Calculated properties

ωB97M-V/SMD//B3LYP-D4 gives TS3 for Si–N cleavage in Si(NH2)2F-NHSiH3 (Si3N4 cluster model) by HF2⁻ in water (1 further explicit water, etchant at 1 mol/L, associative path; at this point: Si-F forms) a Wiberg bond order between the central Si and the leaving N of 0.66, a net atomic charge of the silicon centre from intrinsic atomic orbitals of 1.85 e, an IAO charge q(N) of the leaving atom of -1.21 e and a Wiberg bond index of the forming Si–F bond of 0.17.
rev-vdW-DF2 on r2SCAN+rVV10 geometries gives one Nb atom on free-standing graphene with a six-atom hole (one ring) whose 6 rim atoms each carry one F (remark: the same calculation in r2SCAN+rVV10 missed its lab check) an energy at the top of the pass-through barrier, relative to the atom far from the sheet of -1.59 eV and a saddle-point energy for permeation through the sheet, relative to an adatom on the pristine sheet of -0.12 eV.
r2SCAN gives an O atom (bonded to 1 Ga and 2 Zn; 3.58 Å from the defect) at interstitial H (charge -1; as a hydroxyl; nearest metals Ga at 2.4 Å, Zn at 2.5 Å, Zn at 2.5 Å, Zn at 2.6 Å and Zn at 3.0 Å) in non-crystalline Ga-Zn oxide of metal composition Ga:Zn = 1:5 (remark: not checked against measurements; a learned potential made the glass; it may ionize in a larger cell; metals trap two of the electrons, and in HSE06 such forms are almost never as stable as charge +1; includes a lasting rearrangement of the glass; without the cell's charged background, about 0.2 eV higher per unit of positive charge; with the core hole its sign may differ) an O 1s binding energy shift in the initial-state approximation, relative to the O mean in the pristine film of -0.36 eV and an initial-state O 1s core-level shift (CLS) from the same atom's binding energy in the pristine structure of -0.09 eV.
PBEsol (partly with r2SCAN force constants) + T-matrix and Boltzmann transport gives Nb on Hf's site in monoclinic HfO2 [P21/c] (charge +1, no free-carrier scattering, 1e20 defects/cm³, axes a < b < c) (remark: the same calculation in r2SCAN missed its lab check on dopants that give free carriers; the defect's scattering is probably a little low; the host's anharmonic force constants fit less well than usual) a lattice contribution to the thermal conductivity parallel to a at 300 K of 12.4 W/m-K, a b-axis lattice thermal conductivity κ_lat at 300 K of 14.3 W/m-K and a κ_lat normal to the ab plane at 300 K of 10.8 W/m-K.
rev-vdW-DF2 gives an adlayer of MoCp on Mo/N-terminated β-Mo2N(001) (in-plane cell area 1.08 nm²) (remark: not checked against measurements; lies above a mixture of thinner and denser layers in rev-vdW-DF2) an average formation energy per adsorbed species at 1.9 per square nanometre, referred to solid molybdenum and the gases CH4 and H2 of 4.83 eV.
rev-vdW-DF2 predicts that AlF-covered Rh(211) (in-plane cell area 1.07 nm²) (remark: the surface itself rearranges) has a work function for an areal density of 16.9 adsorbates per nm² of 5.20 eV and a mean net charge per adsorbate from Bader analysis, coverage 16.9 per nm² of 1.25 e.
r2SCAN + T-matrix and Boltzmann transport gives hafnium on the beryllium site in wurtzite BeO [P63mc] (charge state +2, free-carrier scattering neglected, defect concentration 1 × 10²⁰ cm⁻³, directionally averaged) (remark: this method missed its lab check on dopants that give free carriers; the defect's scattering is probably a little low; rough, as an atom is too loosely held to be harmonic) a κ_L at 200 K of 126 W/m-K, a κ_L at 400 K of 106 W/m-K and a κ_L at 600 K of 80.4 W/m-K.
r2SCAN+rVV10 gives one Ne atom in amorphous AlN (at one cell's lowest site, centred 2.34 Å from the nearest atom of the undisturbed glass, closest contact Ne to Al 2.41 Å, at rest) (remark: a learned potential made the glass) a Bader atomic charge Q(Ne) of -0.10 e, a displacement of the most displaced atom of the amorphous host of 0.15 Å and a strain energy E_strain of the host glass of 0.12 eV.
rev-vdW-DF2 predicts that N2O on an initially clean (110) surface of RuAl (not dissociated, surface concentration 1.00E14 cm-2) (remark: the same calculation in r2SCAN+rVV10 missed its lab check; at best metastable, as a reacted form is lower in r2SCAN+rVV10) has an adsorption energy, negative when adsorption is favourable of -1.11 eV.
DD-r2SCAN predicts that an oxygen interstitial in bixbyite In2O3 (N↑ − N↓ equivalent to 0 μB at q = +2 and 1 μB at q = +1, higher-lying local minimum at q = +2) (remark: one vibration describes it poorly; such values missed their lab check) has an effective mode energy in charge state +2, one-dimensional +2/+1 configuration coordinate of 56 meV and an effective mode energy in charge state +1, one-dimensional +2/+1 configuration coordinate of 35 meV.
r2SCAN on r2SCAN+rVV10 geometries predicts that a surface Mo atom (bonded to O and 10 Mo, and to S of the adsorbate; 1.1 Å below the adsorbate-free surface's top heavy atom) beside intact adsorbed MeSH on Mo(110), with half a layer of O in threefold hollows (2×1) (coverage 0.89 per nm²) (remark: at best metastable, as a reacted form is lower) has a net Bader charge of the molybdenum atom in the ground state of 0.46 e and a Bader charge on core-ionised Mo, counting the hole's positive charge of 0.02 e.
ωB97M-V//ωB97X-D3(BJ) predicts that the gas-phase dissociation BrCl⁺ → Br⁺ + Cl (remark: not checked against measurements) has a ΔE_diss(0 K) of 3.08 eV.
DD-PBE0 predicts that interstitial molecular H2 in amorphous In-Ga-Zn-O with In:Ga:Zn of 3:1:2 (averaged over sites neighbouring voids) (remark: a learned potential made the glass; not checked against measurements) has a minimum ΔE‡ for H2 → M–H + OH in one hop (charge state 0) of 0.57 eV and a minimum activation energy for a single H2 diffusion jump in the 0 charge state of 0.95 eV.
r2SCAN+rVV10 gives the etch step (*Si)2(*SiBr)SiBr + H(g) → Si-H-Si, with the radical bridging the two atoms whose bond has parted (H• breaking the Si-Si dimer bond) on Si(100)-(2×1):Br with one Br on each dimer atom (surface area of 1.18 nm² per cell) (remark: not checked against measurements) a reactant adsorption energy before reaction (negative means binding) of -0.09 eV.
r2SCAN+rVV10 predicts that the reaction Si-H + HBr → Si-Br + H2 of one molecule with one Si-H bond in a-SiCN:H with 39 at.% H (modeled as Si36N22C28H54) (minimum encountered when sampling such bonds) (remark: this method missed its lab check on reaction energies; the glass is a bond-switching model) has a ΔE_rxn (vs. free molecule + empty glass, by-product removed to the gas phase, negative = favourable) of -1.20 eV.
r2SCAN predicts that an added Ru atom in a-LaAlO3 (q = +4, average of the lowest-energy sites of the cells) (remark: this method missed its lab check; a learned potential made the glass) has a d_NN of Ru of 1.89 Å.
r2SCAN on rescaled PBEsol geometries gives an unsupported (110) film with a thickness of 0.8 nm, made of cubic CoAl [Pm-3m] (4 layers of atoms, upper face decorated with ordered hydrogen adatoms (8.9 nm⁻²), J ∥ [1-10], T = 300 K) (remark: not checked against measurements) a ballistic conductance per width G/W at -0.2 eV relative to the Fermi level of 6.20 G₀/nm, a ballistic conductance per width G/W at -0.1 eV relative to the Fermi level of 5.90 G₀/nm, a ballistic conductance per width G/W at +0.1 eV relative to the Fermi level of 4.82 G₀/nm and a ballistic conductance per width G/W at +0.2 eV relative to the Fermi level of 4.35 G₀/nm.
ωB97M-V/SMD//B3LYP-D4 gives aqueous Al-Sb scission with OH⁻ as the etching species (Al(OH)2(H2O)-SbH2 cluster for AlSb) (microsolvated by 3 additional H2O, c(etchant) = 1 mol/L, bond hydrolysis) (remark: this method missed its lab check; includes the metal's uptake of water; the metal may hold too few waters) an electronic energy of the reactant complex relative to the isolated reactants of -145.9 kJ/mol, an electronic energy of the first transition state relative to the separated reactants (Al-Sb breaks) of -140.3 kJ/mol, an electronic energy of the intermediate relative to the separated reactants (with the bond broken and no new group other than water on the metal) of -149.7 kJ/mol, an electronic energy of TS2 (H transfer) relative to the separated reactants of -125.7 kJ/mol and an electronic energy of the post-reaction complex with respect to the separated reactants of -196.9 kJ/mol.
r2SCAN+SOC + Boltzmann transport with a constant mean free path gives CaIn [Pm-3m] (r2SCAN structure) (remark: not checked against measurements; the lattice has imaginary phonons at 295 K in one or more functionals) an orbital MR (B ⊥ I, Bλ = 100 T nm, three-axis average) of 1.1 %, an orbital MR (B ⊥ I, Bλ = 1000 T nm, three-axis average) of 26 %, a longitudinal Lorentz-force magnetoresistance Δρ/ρ_0 (three-axis mean, B × mean free path = 100 T nm) of 0.050 % and a longitudinal Lorentz-force magnetoresistance Δρ/ρ_0 (three-axis mean, B × mean free path = 1000 T nm) of 1.4 %.
LAK on r2SCAN geometries gives an O atom (bonded to 1 Ga and 3 Zn; 3.30 Å from the defect) at an O vacancy (charge +2; the missing O was bonded to 4 Zn; nearest metals Zn at 2.2 Å, Zn at 2.6 Å, Zn at 3.0 Å, Ga at 3.1 Å and Zn at 3.2 Å) in non-crystalline Ga-Zn oxide of metal composition Ga:Zn = 1:2 (remark: such values missed their lab check; a learned potential made the glass) a nuclear quadrupole coupling constant C_Q of ¹⁷O of -1.93 MHz.
DD-PBE0 on r2SCAN+rVV10 geometries predicts that the anatase polymorph of TiO2 with 1 O-site vacancy and substitution of 1 Ti by Ba per 12 formula units (lowest-energy configuration found, zero stress, space group P1) (remark: not checked against measurements; the anatase cell is partly reconstructed) has a calculated energy gap of 4.2 eV.
ωB97X-D3(BJ) gives gaseous Rh(Me-amd)(cod)⁻ (doublet, anion of: (1,5-cyclooctadiene)(N,N'-dimethylacetamidinato)rhodium) (remark: the ion is at best metastable) a shortest distance from the central rhodium atom to a ligand nitrogen atom of 2.247 Å, a longest Rh–N distance from the central atom to a ligand of 2.254 Å, a shortest distance from the central rhodium atom to a ligand carbon atom of 2.060 Å, a longest Rh–C distance from the central atom to a ligand of 2.133 Å, a nitrogen–rhodium–nitrogen angle of 59 ° and a smallest N-Rh-cod angle of 150 degrees.
PBEsol gives wurtzite Al0.67Sc0.33N with Mg on 8.33% of the cation sites and O on 8.33% of the anion sites (stress-free, one quasi-random Al28Sc16Mg4N44O4 cell) an ε_11^S (static, ⊥ c) of 9.85 and a static dielectric constant along c at fixed strain of 15.42.
r2SCAN+rVV10//rev-vdW-DF2 predicts that surface decomposition of SiBrCl3* to SiCl3* + Br* on the Si termination of TaSi2(10-12) (remark: the same calculation in rev-vdW-DF2 missed its lab check) has an activation energy from the adsorbed reactant of 0.48 eV and an E_TS − E(gas-phase reactant) of 0.03 eV.